Simulation summary

## InY$_{2}$Zn$_{3}$ [Fmmm, #69]
r²SCAN results
real part ε$_{1}$ of the complex permittivity for 633 nm light: -4.8
imaginary part of the dielectric function at 633 nm: 11